r2SCAN+rVV10 gives the band of the bend of NH bonded to two Si (the higher in wavenumber of 2 such; 3 modes per cell) at the reacting site after the step N-H* + SiHCl3 → N-SiHCl2* + HCl on NH2/NH-terminated β-Si3N4(0001) (6.0 NH2 nm⁻², 6.0 NH nm⁻²) (1.5 nm² cell) (remark: such values missed their lab check in r2SCAN+rVV10; the product may have lower forms) an intensity-weighted average harmonic wavenumber of 1202 cm-1 and a harmonic wavenumber ν̃ of the deuterated analogue (D instead of H) of 1034 cm-1.
DFT-r2SCAN predicts that an ordered alloy with Ir on 1 of 16 Ru sites in Ru (P63/mmc) (neutral Ru15Ir cell of symmetry P-6m2, in tension along [0001], other stresses relaxed) has a ΔV/V_0 at 11% tensile strain of 6.9 %, a ΔV/V_0 at 12.5% tensile strain of 7.8 % and a ΔV/V_0 at 15% tensile strain of 9.0 %.
DFT-r2SCAN gives B impurity at the Sigma 11 (113) symmetric tilt boundary about [1-10] in fcc Au (one solute atom per 0.71 nm²) (remark: this method missed its lab check) an E_seg,min (from a bulk Au interstitial site, negative if bound) of -0.41 eV.
DFT-PBEsol gives perovskite-type LaLuO3 ((111) film at 0% biaxial strain, space group Pnma, pseudocubic axes a ≤ b ≤ c, single domain at 0 K and fixed strain) (remark: not checked against measurements) a mean zero-frequency dielectric permittivity ε(0) of 31.2, a zero-frequency dielectric constant for E ⊥ film plane of 32.3, a static dielectric constant along a of 28.0, a zero-frequency dielectric constant for E ∥ b of 28.0 and a zero-frequency relative permittivity for E ∥ c of 37.6.